DFT results

Crystal; Symmetry; System; Theory; Remark; Result
AlH(CH2CHCH2)(a) → Al(CH2CHCH2)(a) + H(a) on NiAl(110)-Al/Ni; -; -; optB88-vdW//rev-vdW-DF2; this method puts whole depositions too far uphill; ΔE of reaction with adsorbates at infinite separation -0.08 eV
clean Ir(111); -; "reaction Et* + H* → C2H6 (ligand's removal by adsorbed hydrogen; following C2H6 → Et* + H*), lateral cell area of 1.02 nm²"; r²SCAN+rVV10; -; "zero-point energy correction to the activation energy -0.03 eV; zero-point energy correction to the reaction energy to the separated products 0.09 eV"
the gas-phase reaction PH2(iPr) → PH + C3H8; -; -; CCSD(T)//PBE0-D3(BJ); not checked against measurements; reaction enthalpy ΔH_r at T = 298 K 187.9 kJ/mol
gas-phase reaction Al(iBu)3 + NH3 → Al(iBu)2(NH2) + isobutane; -; -; transition-state theory on r²SCAN-D4//PBE0-D3(BJ); "not checked against measurements; the barrier from the reactants' complex may be much higher"; "log10 of the rate per molecule in s⁻¹ at a co-reactant partial pressure of 100 Pa and 200 °C 2.3; log10 of the rate per molecule in s⁻¹ at a co-reactant partial pressure of 100 Pa and 300 °C 2.4; log10 of the rate per molecule in s⁻¹ at a co-reactant partial pressure of 100 Pa and 400 °C 2.4"
the aqueous cleavage of the Si-C bond of Si(CH2SiH3)(OH)2-CH2SiH3 (a cluster model of SiC or SiCO) by water (helped by H2PO4⁻); -; 3 further explicit waters, etchant at 1 mol/L, dissociative path; ωB97M-V/SMD//B3LYP-D4; this method missed its lab check; "reactant complex (RC) electronic energy relative to infinitely separated reactants -48.4 kJ/mol; electronic energy of the first transition state relative to the separated reactants (Si-C breaks and 2 H transfers) 102.3 kJ/mol; electronic energy of the intermediate relative to the separated reactants (with the bond broken and nothing in its place) 62.6 kJ/mol; electronic energy of the product complex relative to the isolated reactants -124.7 kJ/mol"
K_i in amorphous Ta36Si14N50; -; largest-void insertion with ionic relaxation, mean of the per-site values; PBEsol on r²SCAN geometries; "not checked against measurements; a learned potential made the glass; the glass settled further at some sites"; solution energy relative to bulk K 0.85 eV
bond scission in a free FeCl(CO)3 molecule to form FeCl(CO)2 and CO; -; -; B2GP-PLYP-D3(BJ)//ωB97X-D3(BJ); "not checked against measurements; a ground state's spin is unsure; spin-contaminated"; bond dissociation energy (BDE) at 0 K 1.45 eV
polar orthorhombic (Pca21) Hf0.5Zr0.5O2 with Ge on 6.25% of the cation sites; -; fully relaxed, one Hf15Zr15Ge2O64 special quasirandom structure (SQS), single-domain, x_1 along the long axis and x_3 along P, with P referenced to fluorite; DFT-LDA; not checked against measurements; effective piezoelectric coefficient d33,f of a clamped film along c -4.48 pm/V
amorphous HfO2 with 6.7 F/nm²; -; reaction Hf* + 4 F* + 2 CH4(g) → Hf vacancy + HfF2(CH3)2(g) + 2 HF(g) at a top Hf atom (originally bonded to 5 F and 1 O), A = 1.19 nm² per surface cell; RPBE//r²SCAN+rVV10; "r2SCAN+rVV10 missed its lab check on which materials etch; one patch of a glass that a learned potential made; the surface is metastable, as it has a lower form"; overall reaction energy, normalized per atom removed 6.07 eV
interstitial C at the asymmetric 40.5° grain boundary (5 -14 3)/(-5 -13 6) (Σ23) in bcc Mo; -; site ranked 34 of 82 from the most stable by a learned potential, 0.66 solute atoms per nm²; LAK + Landauer transport; the same calculation in r2SCAN missed its lab check on pure metals' clean boundaries; "excess specific resistance relative to the clean boundary 0.070 fΩ m²; area-normalized resistance 1.05 fΩ m²; electron reflection coefficient R (mean), (5 -14 3) side incidence 55.4 %; electron reflection coefficient R (mean), (-5 -13 6) side incidence 54.7 %; Landauer–Büttiker conductance per unit area 0.5268 ×10¹⁵ S/m²"
indium gallium zinc oxide; R3m, rhombohedral; Mg_In; DD-RSH-CAM; "a charge may not be stable; the carriers may be the host's own; the host's gap may be too wide; this method missed its lab check"; "(0/+1) charge transition level above the VBM 1.60 eV; (0/+1) charge transition level below the CBM 2.87 eV"
surface step CCHCHC* + O* → CCHCC* + OH* on the (110) face of tungsten; -; -; harmonic transition-state theory on optB88-vdW//rev-vdW-DF2; the same calculation in rev-vdW-DF2 missed its lab check on barriers; "log10 of the forward rate constant in site⁻¹ s⁻¹ at 200 °C and unit coverages -11.1; log10 of the forward rate constant in site⁻¹ s⁻¹ at 300 °C and unit coverages -6.8; log10 of the forward rate constant in site⁻¹ s⁻¹ at 400 °C and unit coverages -3.8; log10 of the reverse reaction rate per site in s⁻¹ at unit coverages and 300 °C 4.3"
reaction of adsorbed AlH(CH3)2Cl with adsorbed Cu to form adsorbed Al(CH3)2Cl and adsorbed CuH on the Al-terminated (001) surface of θ-phase CuAl2; -; -; harmonic transition-state theory on rev-vdW-DF2; this method missed its lab check on barriers; log10 of the reverse reaction rate per site in s⁻¹ at unit coverages and 300 °C 8.9
amorphous mixed oxide of indium, gallium and zinc in the atomic proportions 2:1:2; -; "O atom (bonded to 1 In and 3 Zn; 2.45 Å from the defect) at an O vacancy (charge +2; the missing O was bonded to 1 Ga and 3 Zn; nearest metals Ga at 2.1 Å, Zn at 2.2 Å, Zn at 2.3 Å, Zn at 2.7 Å and Zn at 3.2 Å)"; DFT (r2SCAN); "not checked against measurements; a learned potential made the glass; includes a lasting rearrangement of the glass; without the cell's charged background, about 0.2 eV higher per unit of positive charge; with the core hole its sign may differ"; "O 1s binding energy shift without final-state effects, relative to the O average in the defect-free film 0.40 eV; O 1s binding energy shift in the initial-state approximation, relative to the same atom without the defect 0.65 eV"
HfCp2Cl2 adsorbed on amorphous Si2N2O with 1.7 NH2, 3.4 OH and 3.4 NH per nm²; -; adsorbed without dissociation, 0.85/nm²; HSE06-D3//r²SCAN+rVV10; "not checked against measurements; one small patch, and a learned potential made the glass; the surface is metastable, as it has a lower form"; adsorption energy, negative when adsorption is favourable -1.09 eV
2×2-reconstructed InN(0001) with N adatoms and H termination outside the reaction site; -; reaction CH3* → CH3(g) (desorption of a radical) at a surface N adatom, neighbouring In capped by H, 1.30 nm² simulation cell; rev-vdW-DF2//r²SCAN+rVV10; not checked against measurements; calculated desorption energy 3.85 eV
Rh; Fm-3m; Au migration by the vacancy mechanism, path: the lowest for long-range travel, on Rh's site, paired with a vacancy of Rh; DFT (PBEsol); this method missed its lab check; "migration barrier at a hydrostatic volumetric strain of -1.5% 2.135 eV; migration barrier at a hydrostatic volumetric strain of +1.5% 1.979 eV; diffusion barrier with -2% equibiaxial strain applied in the (111) plane (most favourable orientation) 2.129 eV; diffusion barrier with +2% equibiaxial strain applied in the (111) plane (most favourable orientation) 1.856 eV; E_m under [100] uniaxial stress at -1% strain (most favourable orientation) 2.009 eV; E_m under [100] uniaxial stress at +1% strain (most favourable orientation) 1.927 eV"
CN_ad → C_ad + N_ad on the (0001) surface of Co; -; -; r²SCAN+rVV10//rev-vdW-DF2; the same calculation in rev-vdW-DF2 missed its lab check; forward barrier E_a,fwd, referenced to the adsorbed reactant 2.40 eV
isolated neutral In–Pb atom pair; -; lowest-lying state found, classical elastic scattering, repulsive part of the interaction, vs. relative kinetic energy; scalar-relativistic CCSD(T); not checked against measurements; "σ_m at 100 eV 5.89 Å²; σ_m at 300 eV 3.92 Å²"
amorphous SiO2 with 4.1 F per nm²; -; "etch step (*O)SiF3 + HF(g) + NH3(g) → *OH + NH3(g) + SiF4(g) (HF breaking the last Si-O back bond, with NH3 as the proton's relay; once the site has reacted with 1 HF), at the Si that starts bonded to F at 1.56, F at 1.57, F at 1.57 and O at 1.61 Å, whose 1.61 Å bond breaks, 1.45 nm² cell"; HSE06-D3(BJ)//r²SCAN+rVV10; "r2SCAN+rVV10 missed its lab check on barriers; a barrierless path may exist; a higher saddle may lie on the way; a lower adsorbed state, with the proton already passed, may exist; one patch of a glass that a learned potential made; one site of one small amorphous model; the saddle covers only a later part of the step; the surface is metastable, as it has a lower form"; "activation energy E_a with respect to the adsorbed reactant state 0.11 eV; max(E_later − E_earlier) over all pairs of states on the reaction pathway, desorption included 1.09 eV"
oxygen vacancy in amorphous In–Ga–Zn–O (In:Ga:Zn = 5:1:6); -; N = 162 atoms, sample 1; HSE06 (relaxed in HSE06) + transition-state theory with r²SCAN prefactors; "a learned potential made the glass; not checked against measurements; the highest saddle's energy is only estimated"; "log10(D [cm²/s]) (q = +2, T = 100 °C) -17.6; log10(D [cm²/s]) (q = +2, T = 200 °C) -14.1; log10(D [cm²/s]) (q = +2, T = 300 °C) -11.9; log10(D [cm²/s]) (q = +2, T = 400 °C) -10.3"
polar orthorhombic (Pca21) HfO2 with Ce on 6.25% of the cation sites; -; (001)-oriented film, ε = +1% (biaxial), one Hf30Ce2O64 special quasirandom structure, monodomain, x1 along the long cell axis, x3 along P referenced to fluorite; DFT (r2SCAN); not checked against measurements; "elastic stiffness coefficient c11 (Voigt notation) 306 GPa; elastic stiffness coefficient c22 (Voigt notation) 392 GPa; elastic stiffness coefficient c33 (Voigt notation) 381 GPa; elastic stiffness coefficient c23 (Voigt notation) 124 GPa; elastic stiffness coefficient c13 (Voigt notation) 89 GPa; elastic stiffness coefficient c12 (Voigt notation) 111 GPa"
isolated neutral N–Zr atom pair; -; collision: head-on, energy: CM frame, electronic state: lowest found; scalar-relativistic Hartree-Fock; not checked against measurements; "closest-approach distance at 1 eV 1.396 Å; closest-approach distance at 3 eV 1.331 Å; closest-approach distance at 10 eV 1.202 Å; closest-approach distance at 30 eV 1.039 Å; closest-approach distance at 100 eV 0.832 Å; closest-approach distance at 300 eV 0.629 Å"
silicon; -; H_i-Ga_Si complex, charge 0, Cs symmetry, local vibrational mode: the highest of 2, mainly a stretch of Si-H; PBEsol at r²SCAN's lattice; rough, as the stretch pulls hard on its neighbours; vibrational wavenumber in the harmonic approximation using a cell with 64 sites and a single k point 1977 1/cm